{"formula": "rhombohedral ordered Mg0.5Cd0.5O", "sg": "R3m", "case": "(0001) in-plane biaxial strain of +3.6%, no out-of-plane cell relaxation", "xc": "mBJ", "calculated minimum direct band gap [eV]": 2.409}